Task: estimate the r²SCAN+rVV10 result for the TiN/o-Hf0.5Zr0.5O2/TiN stack in short circuit ((001)-oriented Pca2_1 film, Ti-terminated (111) electrodes) (NaCl-type TiN strained onto a cation-ordered film of 10 cation planes, sharp-interface monodomain model, polarization relative to the cubic CaF₂-type structure) (remark: this method missed its lab check; includes any change in the interface's bonding).
Answer: change in the electron barrier on polarization switching (pointing away from the electrode minus toward it) 0.48 eV and effective screening length 0.042 Å

Q: What does PBEsol on r²SCAN+rVV10 geometries give for a shorted capacitor of wurtzite Al0.67Sc0.33N (0001) between Mo(110) electrodes (8 cation planes thick, ordered alloy with zigzag chains of the rarer cation, at +1% biaxial strain, bcc Mo strained to fit the film, abrupt single-domain model) (remark: the same calculation in r2SCAN+rVV10 missed its lab check; includes any change in the interface's bonding)?
A: The change in the electron barrier on polarization switching (pointing away from the electrode minus toward it) is -0.29 eV.

Task: estimate the r²SCAN+rVV10 result for an orthorhombic (Pca2_1) HfO2(111) ferroelectric capacitor with Ru(0001) electrodes at zero bias (6 cation planes thick, hcp Ru strained to fit the film, abrupt single-domain model, polarization counted from cubic fluorite, with 1 O added for each outermost cation at its top interface, at the bottom electrode) (remark: this method missed its lab check; includes any change in the interface's bonding).
Answer: change in the electron barrier on polarization switching (pointing away from the electrode minus toward it) -0.17 eV and effective screening length -0.023 Å

Q: What does PBEsol on r²SCAN+rVV10 geometries give for the TiN/o-ZrO2/TiN stack in short circuit ((001)-oriented Pca2_1 film, Ti-terminated (111) electrodes) (8 cation planes thick, rock-salt TiN strained to fit the film, abrupt single-domain model, polarization counted from cubic fluorite, with 1/2 H added for each outermost cation at its top interface, at the top electrode) (remark: the same calculation in r2SCAN+rVV10 missed its lab check; a band edge is near the Fermi level in r2SCAN+rVV10, so carriers may spill into the film; electrons in the film probably pin an interface's barrier; includes any change in the interface's bonding)?
A: The change in the electron barrier on polarization switching (pointing away from the electrode minus toward it) is 0.09 eV.

Q: What does LDA on r²SCAN+rVV10 geometries give for a shorted capacitor of polar (Pca21) Hf0.5Zr0.5O2 (001) between W(110) electrodes (8 cation planes thick, ordered alloy, bcc W strained to fit the film, single domain, polarization counted from cubic fluorite, with Ga in place of all the outermost cations and 1/2 O removed for each outermost cation at its top interface, at the bottom electrode) (remark: the same calculation in r2SCAN+rVV10 missed its lab check; an interface reacted; includes any change in the interface's bonding)?
A: The change in the electron barrier on polarization switching (pointing away from the electrode minus toward it) is -0.42 eV.